Calculated properties

NbW2SnS8 (P-6m2), neutral point defect V(S) (site 1 of 4), cell size N_atoms = 36; rev-vdW-DF2; mean outward shift of the defect site's first shell of neighbours: 0.017 Å; largest shift of a host atom: 0.095 Å
Al2NP (R3m), neutral point defect V(P), cell size N_atoms = 28; PBEsol; mean outward shift of the defect site's first shell of neighbours: -0.230 Å; largest shift of a host atom: 0.362 Å
Mg2Ir4GaSb (R-3m), neutral point defect Mg(Sb), cell size N_atoms = 32; PBE; mean outward shift of the defect site's first shell of neighbours: 0.021 Å; largest shift of a host atom: 0.060 Å
rutile TiO2 (P42/mnm), neutral O vacancy, 24-atom cell; PBEsol; mean outward shift of the defect site's first shell of neighbours: 0.333 Å; largest shift of a host atom: 0.395 Å
MoNbSe4 (P-6m2), neutral point defect Mo(Se) (next to 3 Mo), cell size N_atoms = 24; rev-vdW-DF2; mean outward shift of the defect site's first shell of neighbours: -0.207 Å; largest shift of a host atom: 0.267 Å
ScAlCS (Pmm2), neutral point defect V(S), cell size N_atoms = 32; PBE; mean outward shift of the defect site's first shell of neighbours: -0.023 Å; largest shift of a host atom: 0.075 Å
tetragonal SrC2 (I4/mmm), neutral C vacancy, 24-atom cell; PBE; mean outward shift of the defect site's first shell of neighbours: -0.333 Å; largest shift of a host atom: 0.333 Å
Cs3NbO8 (I-42m), neutral point defect V(Cs) (8-fold site), cell size N_atoms = 48; r2SCAN; mean outward shift of the defect site's first shell of neighbours: 0.080 Å; largest shift of a host atom: 0.152 Å
cubic antiperovskite Ca3SnO, neutral point defect V(O), cell size N_atoms = 35; PBEsol; mean outward shift of the defect site's first shell of neighbours: 0.066 Å; largest shift of a host atom: 0.066 Å
Hg3STe2 (P3m1), neutral point defect Hg(S), cell size N_atoms = 24; r2SCAN; mean outward shift of the defect site's first shell of neighbours: 0.253 Å; largest shift of a host atom: 0.600 Å
Mg2Sn2As3 (R3m), neutral point defect V(Mg) (3-fold site), cell size N_atoms = 28; PBE; mean outward shift of the defect site's first shell of neighbours: -0.018 Å; largest shift of a host atom: 0.259 Å
ordered Mo0.5W0.5Se2 (P-6m2), neutral point defect V(W), cell size N_atoms = 24; PBE+D3(BJ); mean outward shift of the defect site's first shell of neighbours: -0.036 Å; largest shift of a host atom: 0.053 Å
ordered W0.5Mo0.5STe (P3m1), neutral point defect V(S) (next to 3 Mo), cell size N_atoms = 24; rev-vdW-DF2; mean outward shift of the defect site's first shell of neighbours: -0.018 Å; largest shift of a host atom: 0.049 Å
ordered CdGe0.5Si0.5O3 (R3), neutral point defect Cd(Ge), cell size N_atoms = 40; r2SCAN; mean outward shift of the defect site's first shell of neighbours: 0.212 Å; largest shift of a host atom: 0.282 Å
TiNbAlC (P-3m1), neutral C-on-Al antisite, 32-atom cell; PBE; mean outward shift of the defect site's first shell of neighbours: -0.005 Å; largest shift of a host atom: 0.115 Å
beta-Si3N4, neutral point defect V(Si), cell size N_atoms = 28; PBE; mean outward shift of the defect site's first shell of neighbours: 0.134 Å; largest shift of a host atom: 0.201 Å
Ta7W (Im-3m), neutral Ta-on-W antisite, 32-atom cell; PBE; mean outward shift of the defect site's first shell of neighbours: 0.044 Å; largest shift of a host atom: 0.044 Å
AlIn2GaAs2Sb2 (Pmm2), neutral In vacancy, 32-atom cell; PBEsol; mean outward shift of the defect site's first shell of neighbours: -0.412 Å; largest shift of a host atom: 0.582 Å
ordered Ta0.5Nb0.5W (P2/m), neutral point defect V(Nb), cell size N_atoms = 32; PBEsol; mean outward shift of the defect site's first shell of neighbours: -0.076 Å; largest shift of a host atom: 0.112 Å
ordered Cd0.5Zn0.5S0.5Se0.5 (P3m1), neutral point defect V(Se), cell size N_atoms = 36; PBEsol; mean outward shift of the defect site's first shell of neighbours: -0.223 Å; largest shift of a host atom: 1.159 Å
ordered Cs0.25Rb0.75H (Pm-3m), neutral point defect V(H) (next to 2 Cs and 4 Rb), cell size N_atoms = 32; PBEsol; mean outward shift of the defect site's first shell of neighbours: 0.115 Å; largest shift of a host atom: 0.139 Å
cubic SrTiO3 (Pm-3m), neutral Ti-on-Sr antisite, 40-atom cell; PBE; mean outward shift of the defect site's first shell of neighbours: -0.049 Å; largest shift of a host atom: 0.049 Å
ordered SnS0.5Se0.5Te (P3m1), neutral point defect Sn(Te) (site 2 of 2), cell size N_atoms = 24; PBE+D3(BJ); mean outward shift of the defect site's first shell of neighbours: 0.012 Å; largest shift of a host atom: 0.240 Å
Ta2WNb3C3N3 (P31m), neutral Ta vacancy, 36-atom cell; PBEsol; mean outward shift of the defect site's first shell of neighbours: 0.083 Å; largest shift of a host atom: 0.118 Å